Compound & Space group & Method & Compression modulus [GPa] & expt. \\
\hline
Nb$_{4}$CrN$_{5}$ & C2/m, monoclinic & PET-OMat-S (machine-learned potential) & 250 & - \\
Al$_{4}$AsSb$_{3}$ & R3m, rhombohedral & DFT-PBEsol & 57 & - \\
CoCu & Cmmm & SevenNet-l3i5 (machine-learned potential) & 203 & - \\
In$_{2}$Ga$_{3}$Al$_{3}$N$_{8}$ & Pm, monoclinic & PET-OMAD-S (machine-learned potential) & 171 & - \\
Hf6ZrTaN8 & Fmm2 & MACE-MPA-0 (machine-learned potential) & 272 & - \\
neodymium hexaboride & Pm$\bar{3}$m, cubic & MACE-MPA-0 (machine-learned potential) & 200 & bulk modulus = 205 GPa (single crystal, 200 K, ultrasonic) \\
W$_{2}$Ni$_{3}$Co$_{3}$ & Amm2, orthorhombic & PET-OMat-S (machine-learned potential) & 256 & - \\
Ga$_{2}$AlSbAs$_{2}$ & P3m1, trigonal & MACE-MPA-0 (machine-learned potential) & 55 & - \\